Simulation summary

Q: What does HISS give for interstitial-type H defect near the boundary of non-crystalline Al2O3 on non-crystalline Si3N4 (z = 0.5 Å into a-Al2O3 (z = 0 at interface 2), nearest bonded atoms 1 O at q = +1 and 2 Al at q = -1, εF = ε_VBM of a-Si3N4, μ set by molecular H2) (remark: one site in one model; its depth differs with its charge; not checked against measurements)?
A: The defect formation energy in charge state +1 is -1.40 eV and the defect formation energy in charge state -1 is 3.14 eV.

Task: estimate the HSE06 result for Be on B's site next to a vacancy of N in BN [F-43m] (charge -1, spin 1/2, about Cs symmetry, nucleus: N with 4 B at 1.54 to 1.57 Å, 4.08 Å from the atom with the most spin, mean of 2 alike).
Answer: ¹⁴N A-tensor eigenvalue of smallest magnitude 8.82 MHz, nitrogen-14 hyperfine interaction tensor eigenvalue with the middle absolute value 8.91 MHz, largest-magnitude principal value of the ¹⁴N hyperfine tensor 12.2 MHz and core-polarization contribution to the ¹⁴N isotropic hyperfine coupling constant -0.75 MHz

Task: estimate the r2SCAN+rVV10 result for a free-standing ZrO2 slab (parent phase: polar orthorhombic Pca21, orientation: (001), cation layers: 6) (polar c axis, 1×2 supercell, 2 OH⁻ adsorbed on the positive surface and as many H⁺ on the negative, 2 La substituting for Zr and 1 O vacancy, all per 53 Å² cell, dopants in the central layers) (remark: not checked against measurements; the doped film is only metastable).
Answer: mean bond-vector displacement upon doping in cation plane 1, counted from the positive polarization face 0.04 angstrom, mean bond-vector displacement upon doping in cation plane 2, counted from the positive polarization face 0.06 angstrom, mean bond-vector displacement upon doping in cation plane 3, counted from the positive polarization face 0.21 angstrom, mean bond-vector displacement upon doping in cation plane 4, counted from the positive polarization face 0.45 angstrom, mean bond-vector displacement upon doping in cation plane 5, counted from the positive polarization face 0.55 angstrom and mean bond-vector displacement upon doping in cation plane 6, counted from the positive polarization face 0.50 angstrom

Q: What does finite-field PBEsol give for those unreacted O-H bonds that were held in place (3 per cell) around the step O-ZrCl3* + H2O → O-ZrCl2(OH)* + HCl (earlier: ZrCl4 binds at O-H and loses Cl as HCl) on amorphous InGaZnO4 with a surface OH density of 6.9 nm⁻² (1.2 nm² surface cell) (remark: not checked against measurements; one small patch, and a learned potential made the glass; other bonds also changed, which the equation doesn't show; the product may have lower forms; each bond is taken as a local mode)?
A: The total infrared stretching intensity after the reaction step, polarised perpendicular to the surface is 149 km/mol.

Task: estimate the HSE06//r2SCAN+rVV10 result for the removal of one surface atom as SiBr3(g) on clean (2×2) adatom-reconstructed Si(111) surface, with rest atoms, after uptake of 11.7 Br atoms/nm² (1.53 nm² supercell) (remark: not checked against measurements; a rebuilt layer, which a real surface needn't reach; an upper bound; this coverage is unstable against its neighbours, or a lower structure was missed).
Answer: removal energy of the most easily removed site found, with surface species providing any ligands 0.57 eV

Q: What does RPBE give for an ordered alloy with Ru on 1 of 16 Cu sites in Cu [Fm-3m] (neutral Cu15Ru cell of symmetry Im-3m, in tension along [110], other stresses relaxed) (remark: not checked against measurements; earlier instabilities weren't tested)?
A: The tensile σ_ideal (first true-stress peak) is 4.45 GPa and the ε_eng at peak tensile stress is 7.5 %.

Task: estimate the r2SCAN+rVV10 result for the antipolar Pbca phase of ZrO2 with Sc and W substituted on 12.5% and 6.25% of the cation sites, respectively (stress-free, Zr26Sc4W2O64 SQS supercell, one configuration).
Answer: effective coordination number (ECN) of O 3.3 and average bond length of O 2.125 angstrom

Q: What does harmonic transition-state theory on rev-vdW-DF2 give for the reaction IrCp(CO)2* → Ir(cyclo[CCHCHCHCH])(CO)2* + H* on Ir(111) precovered with 1.9 (Cp) per nm² (1.61 nm² cell) (remark: this method missed its lab check on clean surfaces' barriers; the layer has a lower arrangement that the search missed; may be too fast, as any rise to the separated fragments isn't counted)?
A: The log10 of the reactive sticking coefficient at 300 °C, neglecting site blocking by the layer is 0.0.

Task: estimate the r2SCAN result for an O atom (bonded to 1 In and 2 Ga; 2.21 Å from the defect) at interstitial H (charge +1; as a hydroxyl; nearest metals Zn at 2.4 Å, Zn at 2.5 Å, In at 2.6 Å, Ga at 2.6 Å and Ga at 2.8 Å) in a-InGaZnO (In:Ga:Zn = 4:1:1) (remark: not checked against measurements; a learned potential made the glass; without the cell's charged background, about 0.2 eV higher per unit of positive charge; with the core hole its sign may differ).
Answer: O 1s BE shift (initial state only) vs. mean O BE of the defect-free film 0.41 eV and O 1s binding energy shift without final-state effects, relative to the same atom in the absence of the defect 0.16 eV

Task: estimate the ωB97X-D3(BJ) result for the gas-phase proton-transfer reaction CrO2Cl2 + H2O2 → CrO2(OOH)Cl + HCl.
Answer: length of the newly formed Cr–O bond in the first product 1.77 angstrom, Mayer bond order of the new Cr-O bond in the first product 1.10, Cr Hirshfeld charge (first product) 0.73 e, r_H–Cl (new bond in product 2) 1.28 angstrom and Mayer bond index for the H-Cl bond formed in the second product 0.99

Q: What does ωB97M-V//ωB97X-D3(BJ) give for the Rh(PF3)4 + HCl abstraction channel of the gas-phase Cl + RhH(PF3)4 reaction?
A: The Eckart tunnelling factor κ at 100 °C for the highest TS is 1, the Eckart tunnelling factor κ at 200 °C for the highest TS is 1, the Eckart tunnelling factor κ at 300 °C for the highest TS is 1 and the Eckart tunnelling factor κ at 400 °C for the highest TS is 1.

Q: What does HSE06 ΔSCF on r2SCAN+rVV10 geometries give for an N atom (in C9H24HfN3; bonded to 2 C and Hf, and to Zr of the surface) of the adsorbed product of the step O-H* + Hf(NEtMe)4 → O-Hf(NEtMe)3* + HNEtMe on hydroxylated (-111) facet of m-ZrO2 bearing 2.3 terminal and 2.3 bridging OH groups plus 2.3 adsorbed H2O per nm² (θ = 0.75 nm⁻²) (remark: not checked against measurements; the product may have lower forms)?
A: The N 1s core-electron binding energy (CEBE) relative to that of N with 2 C and one Hf as bonded neighbors in the free TEMAH molecule is -0.24 eV.